| compound | symmetry | system | functional | remark | result |
|---|---|---|---|---|---|
| Bi₂Cl₂MgMnS₄ | No. 12 | neutral H in an interstitial position (Hᵢ), pure-element reservoirs, 30-atom supercell | r2SCAN | not the ground state | formation energy E_f 1.62 eV |
| In₃N₈Sc₄Y | No. 10 | - | HSE06 | - | calculated widest DOS gap near the Fermi level EF 2.153 eV; calculated HOMO-LUMO energy gap ΔEHL 2.153 eV |
| Ba4Ta2O9 | P63/m | Sn substituting for Ta, 1 in 4 | DD-RSH-CAM | - | calculated widest DOS gap near the Fermi level EF 4.806 eV; calculated HOMO-LUMO energy gap ΔEHL 1.264 eV; net spin magnetisation per cell 1 μB; maximum local spin moment 0.325 μB |
| FePt₃V₂ | No. 65 | - | PBEsol | not the ground state | lowest zone-center optical phonon frequency (negative if imaginary) 87.47 cm⁻¹ |
| As₃Sc₄Se | No. 65 | Te at the Se position (Te_Se), sublattice concentration 1/4 | r2SCAN | - | near-Fermi-level density of states (DOS, window half-width ≈ 0.4 eV) 0.269 states/eV per atom |
| Mg₂Pt₃Zr | No. 123 | Sc at the Zr position (Sc_Zr), sublattice concentration 1/4 | HSE06 | - | near-Fermi-level density of states (DOS, window half-width ≈ 0.4 eV) 0.349 states/eV per atom |
| TiRh2Sn | Immm | - | HSE06 | - | calculated E_gap 0.00 eV |
| Co₄LaY | No. 47 | Ni at the Co position (Ni_Co) (site 2 of 2), sublattice concentration 1/16 | r2SCAN | - | near-Fermi-level density of states (DOS, window half-width ≈ 0.4 eV) 0.645 states/eV per atom; spin polarization near the Fermi level -21.30 %; net spin magnetisation per cell 18.32 μB; maximum local spin moment 1.642 μB |